Computed values

| Crystal | Case | Functional | Remark | Result |
|---|---|---|---|---|
| AlH2(iPr-amd) adsorbed on Cu(111) | iPr-amd: N,N'-diisopropylacetamidinate | rev-vdW-DF2 | this method missed its lab check on binding energies; some starts fell apart, so it may be short-lived | Gibbs adsorption energy within the harmonic approximation at 300 °C and 10 Pa -0.14 eV; Gibbs adsorption energy within the harmonic approximation at 400 °C and 10 Pa 0.13 eV |
| SiCl3I on the Ni/Si-terminated NiSi(010) surface (b < a < c setting) | - | optB88-vdW//rev-vdW-DF2 | the same calculation in rev-vdW-DF2 missed its lab check on binding energies | Gibbs adsorption energy within the harmonic approximation at 200 °C and 10 Pa 0.57 eV; Gibbs adsorption energy within the harmonic approximation at 300 °C and 10 Pa 0.82 eV; Gibbs adsorption energy within the harmonic approximation at 400 °C and 10 Pa 1.07 eV |